Formula, Symmetry, System, Method, Remark, Result
monoclinic SnAl2O5, "C2/c, No. 15", -, DFT-HSE06, -, theoretical band gap 5.23 eV
Ni2In-type calcium fluoride, "P6_3/mmc, No. 194", -, "r2SCAN+U ΔSCF, scaled to measurement", in a strongly distorted host, estimated energy of Ce³⁺'s lowest 4f-5d absorption 5.05 eV
NdTa2N4, Pnma, "neutral N vacancy, N-rich", DFT-r2SCAN, -, formation energy 3.27 eV
Sc2O2S, P63/mmc, -, DFT-HSE06, -, theoretical band gap 3.18 eV
wurtzite-derived WZn3N4, -, -, DFT-r2SCAN, -, "density-of-states mass of the electrons 1.39 mₑ; density-of-states mass of the holes 1.46 mₑ; electrons' least distance to the next band, among the states near their edge 0.00 eV; electron mass in the lightest direction 1.00 mₑ; electron mass in the heaviest direction 1.46 mₑ; distance from the electrons' edge to the other spin's 0.00 eV"
tetragonal Ni47CoGe16, "I4/mmm, No. 139", -, DFT-r2SCAN, -, shear modulus 99 GPa; Young's modulus 257 GPa
triclinic SnK2Te3, "P-1, No. 2", -, DFT-HSE06, -, formation energy -0.78 eV/atom
hexagonal Th5Ge3, "P6_3/mcm, No. 193", -, r2SCAN+rVV10, -, bulk modulus 86 GPa